First-principles data

Within r2SCAN, cobalt disilicide (CoSi2) (space group Fm-3m, no. 225) (fluorite-type structure, under a constant hydrostatic pressure of 4 GPa, in tension along [100], other stresses relaxed, stress and strain counted from the hydrostatic state) (remark: run without spin, though a magnetic state lies lower at the highest stress) is found to have a bond length d of the most stretched Si–Si pair at a tensile strain of 0% of 2.639 Å, a bond length d of the most stretched Si–Si pair at a tensile strain of 1% of 2.666 Å, a bond length d of the most stretched Si–Si pair at a tensile strain of 2.5% of 2.705 Å, a bond length d of the most stretched Si–Si pair at a tensile strain of 5% of 2.771 Å, a bond length d of the most stretched Si–Si pair at a tensile strain of 7.5% of 2.837 Å and a bond length d of the most stretched Si–Si pair at a tensile strain of 10% of 2.903 Å.